First-principles data

crystal  symmetry  system  functional  ΔH_f [eV atom⁻¹]
Ir (iridium)  Pm-3m, cubic  spin polarization neglected  DFT (r2SCAN)  0.05